DFT results

Q: What does MACE-MPA-0 (machine-learned potential) give for MgCu2GeTe4 (I-42m) (+1.5% biaxial strain in the (001) plane) (remark: without LO-TO splitting)?
A: The highest Γ-point phonon frequency is 221 cm^-1.